HSE06 on r2SCAN geometries run on low-density a-InGaZnO4 (ρ = 5.24 g/cm³), O atom (neighbours Ga at 1.84 Å (which has 4 O), Zn at 1.86 Å (3 O), In at 2.17 Å (4 O); 2.33 Å from the defect) at an O vacancy (charge +1; the missing O was bonded to 1 In and 3 Zn; nearest metals In at 1.9 Å, Zn at 2.3 Å, Zn at 2.3 Å, Zn at 2.5 Å and Ga at 3.8 Å) (remark: not checked against measurements; a learned potential made the glass; this form is never the stable one in HSE06) finished: contact hyperfine parameter for O-17 = -86.0 MHz, ¹⁷O hyperfine principal value (smallest in magnitude) = -76.0 MHz, intermediate-magnitude principal value of the ¹⁷O hyperfine tensor = -76.0 MHz, ¹⁷O hyperfine principal value (largest in magnitude) = -105 MHz
LAK on r2SCAN geometries run on amorphous Ga2O3, O atom (neighbours Ga at 1.82 Å (which has 3 O), Ga at 1.93 Å (5 O), Ga at 1.96 Å (6 O); 3.02 Å from the defect) at an O vacancy (charge +1; the missing O was bonded to 2 Ga; nearest metals Ga at 1.8 Å, Ga at 1.9 Å, Ga at 2.6 Å, Ga at 3.6 Å and Ga at 3.6 Å) (remark: not checked against measurements; a learned potential made the glass; the structure isn't a minimum in HSE06; this form is never the stable one in HSE06) finished: contact hyperfine parameter for O-17 = -40.9 MHz, ¹⁷O hyperfine principal value (smallest in magnitude) = -20.4 MHz, intermediate-magnitude principal value of the ¹⁷O hyperfine tensor = -21.2 MHz, ¹⁷O hyperfine principal value (largest in magnitude) = -81.0 MHz